N substituting for O near the interface of Al2O3 on Al0.25Ga0.75N(0001), 4.7 Å into amorphous Al2O3 from interface 1 (Ga face, (0001), of Al0.25Ga0.75N), site bonded to 3 Al / HSE06 (remark: one site in one model) / net spin moment, q = +1: 0.00 Bohr magnetons / shortest bond length of the N atom, to O, charge state +1: 1.523 Å / IAO partial charge on N (charge state +1): -0.69 e
O vacancy plus 2 H close to the interface between SiO2 and 4H-polytype SiC(11-20), 0.6 Å deep in a-SiO2, measured from interface 1 / HSE06 (remark: one site in one model) / net spin moment, q = -2: 0.00 Bohr magnetons
an adatom of Si on free-standing monolayer 1T-SnS2 / HSE06 (remark: the same atoms are lower as another defect; such sites, shapes and spins missed their lab check) / M_tot (spin only, q = -1): 1 Bohr magnetons / minimum Si–S distance for defect charge -1: 2.12 Å / Bader charge of the Si atom in charge state -1: 2.03 e / M_tot (spin only, q = -2): 0.0 Bohr magnetons / minimum Si–S distance for defect charge -2: 2.12 Å / Bader charge of the Si atom in charge state -2: 2.05 e
substitutional N on an O site near the amorphous SiO2/amorphous InGaZnO4 interface, 0.8 Å from interface 1 in a-InGaZnO4, coordinated by 1 Ga, 1 In and 1 Si / HSE06 (remark: one site in one model) / net spin moment, q = +2: 1 Bohr magnetons / shortest bond length of the N atom, to O, charge state +2: 1.302 Å / IAO partial charge on N (charge state +2): -0.27 e / largest Hirshfeld-projected spin on any one atom, an N atom, charge state +2: 0.57 Bohr magnetons
Ge dangling bond (backed by two Si and one Ge) with added SH near the interface of SiO2 on relaxed Si0.5Ge0.5(001), depth in Si0.5Ge0.5 = 0.9 Å, relative to interface 1 / HSE06 (remark: one site in one model) / net spin moment, q = 0: 0.00 Bohr magnetons
silicon vacancy close to the Si(111)/SiO2 interface, 4.0 Å from interface 1 into the Si, bonded to 4 Si atoms / HSE06 (remark: one site in one model) / net spin moment, q = -2: 0.00 Bohr magnetons / shortest Si-Si distance across the vacancy in charge state -2: 2.66 Å
one Si atom on free-standing monolayer h-BN with a 21.8° tilt grain boundary of pentagons and heptagons containing B–B bonds, where it lands from below, the relaxed defect's two sides differing and one being called the upper / r2SCAN+rVV10 / total magnetic moment: 0.00 Bohr magnetons
O substituting for As near the interface of Al2O3 with As-terminated In0.5Ga0.5As(001), d = 4.4 Å from interface 1 on the In0.5Ga0.5As side, upper In0.5Ga0.5As (001) face with As termination contacting Al2O3, 2×Ga + 2×In coordination / HSE06 (remark: one site in one model) / net spin moment, q = -1: 0.00 Bohr magnetons / shortest bond length of the O atom, to Ga, charge state -1: 1.927 Å / IAO partial charge on O (charge state -1): -0.76 e
V_GaH_3 near the interface of amorphous Al2O3 on amorphous InGaZnO4, 2.2 Å deep in a-InGaZnO4, measured from interface 1 / HSE06 (remark: one site in one model) / net spin moment, q = +2: 0.00 Bohr magnetons
individual Cl atom on an unsupported graphene layer without defects, at the transition state for permeation / HSE06-D3(BJ) on r2SCAN+rVV10 geometries (remark: bonds of the sheet break open) / total magnetic moment: 1 Bohr magnetons
oxygen-vacancy–hydrogen complex near the interface of an amorphous La2O3 film on amorphous SiO2, 3.1 Å deep in a-La2O3, measured from interface 1 / HSE06 (remark: one site in one model; the passivant doesn't stay bonded at the defect) / net spin moment, q = +3: 0.00 Bohr magnetons / shortest bond length of the H atom, to O, charge state +3: 0.988 Å / IAO partial charge on H (charge state +3): 0.34 e
one Br atom on free-standing single-layer 1H-MoS2 with an opposite-face S divacancy of minimal separation, landing-site geometry / rev-vdW-DF2 on r2SCAN+rVV10 geometries / total magnetic moment: 1 Bohr magnetons
one Br atom on free-standing graphene with a divacancy whose 4 rim atoms are replaced by O, at the transition state for passing through / r2SCAN+rVV10 (remark: bonds of the sheet break open) / total magnetic moment: 0.99 Bohr magnetons
missing oxygen atom with 2 added hydrogen atoms near the interface of o-Hf0.5Zr0.5O2(100) on a-Al2O3, 0.0 Å deep in a-Al2O3, measured from interface 1 / HSE06 (remark: one site in one model; the passivant doesn't stay bonded at the defect; its depth differs with its charge) / net spin moment, q = +3: 1 Bohr magnetons / largest Hirshfeld-projected spin on any one atom, an Hf atom, charge state +3: 0.41 Bohr magnetons
V_O+F near the a-Al2O3/SnO(001) interface, 1.1 Å deep in a-Al2O3, measured from interface 1 / HSE06+D3(BJ) (remark: one site in one model) / net spin moment, q = 0: 1 Bohr magnetons / shortest bond length of the F atom, to Al, charge state 0: 1.690 Å / IAO partial charge on F (charge state 0): -0.59 e / largest Hirshfeld-projected spin on any one atom, an Al atom, charge state 0: 0.52 Bohr magnetons
Si dangling bond (backed by two N and one O) with Al in place of the Si near the interface of SiO2 on Si3N4, 0.7 Å deep in a-Si3N4, measured from interface 2 / HSE06 (remark: one site in one model) / net spin moment, q = -2: 0.00 Bohr magnetons / shortest bond length of the Al atom, to N, charge state -2: 1.867 Å / IAO partial charge on Al (charge state -2): 0.31 e